Calculated properties

Cu2HgS4Sn (#121), ε_[110] = +2%, uniaxial; vdW-DF; cell volume per atom: 24 Å³/atom
As2BaGeO8 (#12), biaxially strained by -2% in the (001) plane; GGA-PBEsol; strain energy: 6.381 meV/atom; mean in-plane normal stress in the tension-positive convention: -3.756 GPa
Mo2W (#2); HISS; average DOS within approximately ±0.2 eV of the Fermi level: 0.337 states/eV per atom
F5N2Sb (#71); rVV10; incompressibility: 16 GPa
lutetium oxyselenide (#164); r²SCAN; calculated band gap Eg: 2.5 eV
La2Mn2O3S2 (I4/mmm); HSE06; lowest optical-branch frequency at the BZ center (negative for an imaginary mode): 36.51 cm⁻¹
BaNi2SbAs (I4mm); PBEsol+DMFT; highest long-lived on-site d-electron moment in the paramagnetic (PM) phase: 0.072 μ_B; max. d-shell μ_inst: 0.975 μ_B; mass enhancement m*/m: 1.262
CrB-type scandium monosilicide, P = 5 GPa; HSEsol; cell volume per atom: 17 Å³/atom
BTe (P-3m1); PBEsol+D3(BJ) (remark: without LO-TO splitting); ω_max(Γ): 1008 cm⁻¹
Ir5Mo (#65); r²SCAN; formation energy per atom: -0.2 eV/atom
InMg6Sn (#187); MACE-MPA-0 (machine-learned potential); formation energy per atom: -0.1 eV/atom
Ba2SnPbO6 (C2/m); HSE06 (remark: doubtful: the cell and its end members may not have kept one structure); energy relative to the composition-weighted average of BaPbO3 and BaSnO3 in their Imma forms: 8.514 meV/atom
FeTi3 (#71); GGA-PBEsol; average DOS within approximately ±0.2 eV of the Fermi level: 1.079 states/eV per atom; average Fermi velocity: 2.420 10⁵ m/s; Voigt–Reuss–Hill shear modulus: 69.62 GPa; polycrystalline Young's modulus (Hill): 180.5 GPa; Poisson's ratio (Hill): 0.296; vL (polycrystal): 6.464 km s⁻¹
K2BaTa2O7 (I4/mmm); MACE-MPA-0 (machine-learned potential); C44: 33.63 GPa; Poisson's ratio (Hill): 0.263; vL (polycrystal): 5.211 km s⁻¹; aggregate shear-wave velocity VS: 2.956 km s⁻¹; Debye temperature derived from elastic moduli: 394.0 K
Pd5V (#65); r²SCAN; crystal density: 11.01 g/cm3; mean nearest-neighbor separation: 2.708 Å; lattice constant a: 3.880 Å; cell length b: 11.64 Å; c lattice constant: 3.893 Å; average nearest-neighbor distance at the 12-coordinate Pd site: 2.752 Å
CaI6MgRb2 (#6); r²SCAN+rVV10; crystal density: 4.035 g/cm3; mean nearest-neighbor separation: 3.079 Å; lattice constant a: 9.180 Å; cell length b: 4.539 Å; c lattice constant: 9.916 Å; β angle of the conventional unit cell: 96.90 degrees